Simulation summary

Task: estimate the PBEsol result for the (100) surface of BaAgSi (Immm) (6.7 Å film).
Answer: work function 3.31 eV

Task: estimate the r2SCAN+D3(BJ)-ATM result for PtRu(110) surface (P4/nmm, tetragonal) (thickness t = 5.7 Å).
Answer: work function 5.20 eV

Q: What does LDA give for NiMgP(100) surface (P4/nmm, tetragonal) (thickness t = 9.4 Å)?
A: The work function is 4.39 eV.

Task: estimate the PBEsol result for AlAu4Mg2Sr(10-10) surface (R-3m, rhombohedral) (thickness t = 3.9 Å).
Answer: work function 3.19 eV

Task: estimate the AM05 result for Ni5Pd2Pt2(100) surface (C2/m, monoclinic) (thickness t = 10.4 Å).
Answer: work function 4.54 eV

Task: estimate the r2SCAN result for a (001)-oriented film of VNb2C2 (approximately 11 Å thick, indexed in the ordered unit cell, with Cr on the outermost V sites) (remark: doubtful).
Answer: work function 3.85 eV

Task: estimate the LDA result for Cu5Ge(100) surface (C2/m, monoclinic) (thickness t = 3.8 Å) (remark: doubtful).
Answer: work function 4.54 eV

Q: What does r2SCAN give for a (010)-oriented film of gadolinium monosilicide (~8 Å thick, outermost Gd replaced by Ti) (remark: doubtful)?
A: The work function is 4.44 eV.

Task: estimate the HISS result for the (110) surface of ScHf4Rh5 (P4/mmm) (4.6 Å film).
Answer: work function 3.90 eV

Q: What does optB88-vdW give for Mo3Ta4(0001) surface (R-3m, rhombohedral) (thickness t = 6.5 Å)?
A: The work function is 3.96 eV.

Task: estimate the LDA result for Ni2PdCo3(110) surface (P4/mmm, tetragonal) (thickness t = 7.1 Å).
Answer: work function 4.75 eV

Q: What does LDA give for a (001)-oriented film of Pd2Ta (~12 Å thick, outermost Pd replaced by Ni)?
A: The work function is 5.44 eV.